At the r2SCAN+rVV10 level, a bilayer of HfSSe (S-Hf-Se from the bottom) on HfS2 in AbC AcB stacking (sites lettered from the bottom, anions in capitals, strained to a common lattice) (remark: not checked against measurements) shows a valence band maximum relative to the vacuum above (at Γ) of -6.069 eV, a share of the valence band maximum on layer 1 from the bottom of 0.00 %, a share of the valence band maximum on layer 2 from the bottom of 100 %, a conduction band minimum relative to the vacuum above (at M) of -5.094 eV, a share of the conduction band minimum on layer 1 from the bottom of 81 % and a share of the conduction band minimum on layer 2 from the bottom of 19 %.
At the DFT (LDA) level, a one-layer CuYP2Se6 sheet adopting the CuInP2S6 structure (relaxed from a polar start, dipole pointing up) (remark: not checked against measurements; another form is lower than the polar one) shows a valence band maximum relative to the vacuum above of -5.721 eV and a conduction band minimum relative to the vacuum above of -4.455 eV.
At the HSE06 on r2SCAN+rVV10 geometries level, a bilayer of GaSe-type Ga2SSe (S-Ga-Ga-Se from the bottom) on ZrS2 in AbC AbbA stacking (sites lettered from the bottom, anions in capitals, strained to a common lattice) (remark: not checked against measurements) shows a valence band maximum relative to the vacuum above (at 0.17 of the way from Γ to K) of -6.330 eV, a share of the valence band maximum on layer 1 from the bottom of 11 %, a share of the valence band maximum on layer 2 from the bottom of 89 %, a conduction band minimum relative to the vacuum above (at M) of -4.903 eV, a share of the conduction band minimum on layer 1 from the bottom of 99 % and a share of the conduction band minimum on layer 2 from the bottom of 1 %.
According to DFT (LDA), an NbOI2-type monolayer of NbOClBr (Cl and Br on alternate bridges, with the metals paired across Cl) (relaxed from a polar start) (remark: not checked against measurements) has a valence band maximum relative to the vacuum above of -6.076 eV and a conduction band minimum relative to the vacuum above of -5.421 eV.
At the optB86b-vdW level, a bilayer of MoSiGeN4 (N-Ge-N-Mo-N-Si-N from the bottom) on WSi2N4 in AbBcBbA BaAcAaB stacking (sites lettered from the bottom, anions in capitals, strained to a common lattice) (remark: not checked against measurements) shows a valence band maximum relative to the vacuum above of -4.604 eV and a conduction band minimum relative to the vacuum above of -3.910 eV.
According to HSE06 on r2SCAN+rVV10 geometries, the AbC/AcB structure of antiparallel (AP) bilayer CdI2 (sites lettered from the bottom, anions in capitals) (remark: not checked against measurements) has a valence band maximum relative to the vacuum above (at 0.18 of the way from Γ to M) of -6.904 eV, a share of the valence band maximum on layer 1 from the bottom of 53 %, a share of the valence band maximum on layer 2 from the bottom of 47 %, a conduction band minimum relative to the vacuum above (at M) of -3.610 eV, a share of the conduction band minimum on layer 1 from the bottom of 42 % and a share of the conduction band minimum on layer 2 from the bottom of 58 %.
According to DFT (LDA), a bilayer of MoSiGeN4 (N-Si-N-Mo-N-Ge-N from the bottom) in AbBcBbA BcCaCcB stacking (sites lettered from the bottom, anions in capitals) (remark: not checked against measurements) has a valence band maximum relative to the vacuum above of -5.897 eV and a conduction band minimum relative to the vacuum above of -4.975 eV.
At the rev-vdW-DF2 with spin-orbit coupling level, a bilayer of PtSSe (Se-Pt-S from the bottom) on ZrS2 in AbC AcB stacking (sites lettered from the bottom, anions in capitals, strained to a common lattice) (remark: not checked against measurements) shows a valence band maximum relative to the vacuum above (at 0.41 of the way from Γ to K) of -6.437 eV, a share of the valence band maximum on layer 1 from the bottom of 1 %, a share of the valence band maximum on layer 2 from the bottom of 99 %, a conduction band minimum relative to the vacuum above (at M) of -6.177 eV, a share of the conduction band minimum on layer 1 from the bottom of 99 % and a share of the conduction band minimum on layer 2 from the bottom of 1 %.
According to r2SCAN+rVV10, ML NbOBr2 (structure type: NbOI2) (at +2% strain along the metal-oxygen chain axis with the other axis held, relaxed from a polar start) (remark: not checked against measurements) has a valence band maximum relative to the vacuum above (at X) of -5.953 eV and a conduction band minimum relative to the vacuum above (at Y) of -4.695 eV.
According to rev-vdW-DF2, a parallel bilayer of CdI2-type ZnBr2 on GaSe in AbbA BcA stacking (sites lettered from the bottom, anions in capitals, strained to a common lattice) (remark: not checked against measurements) has a valence band maximum relative to the vacuum above of -5.915 eV and a conduction band minimum relative to the vacuum above of -4.098 eV.
According to r2SCAN+rVV10, a bilayer of GaSe-type Ga2SeTe (Se-Ga-Ga-Te from the bottom) on ZrSe2 in AbC BccB stacking (sites lettered from the bottom, anions in capitals, strained to a common lattice) (remark: not checked against measurements) has a valence band maximum relative to the vacuum above (at Γ) of -5.115 eV, a share of the valence band maximum on layer 1 from the bottom of 0.00 %, a share of the valence band maximum on layer 2 from the bottom of 100 %, a conduction band minimum relative to the vacuum above (at M) of -4.765 eV, a share of the conduction band minimum on layer 1 from the bottom of 99 % and a share of the conduction band minimum on layer 2 from the bottom of 1 %.
According to DFT (LDA), a 5-layer stack of H-MoTe2 in AbA CaC BcB CaC AbA stacking (sites lettered from the bottom, anions in capitals) (remark: not checked against measurements) has a valence band maximum relative to the vacuum above of -5.070 eV and a conduction band minimum relative to the vacuum above of -4.308 eV.